Ti4Nb3MoN4 (I4mm)
functional: AM05
remark: doubtful: it includes the strain energy of another functional's geometry
TiMoN–TiNbN mixing energy (P4/nmm endmembers as reference): 72.17 meV/atom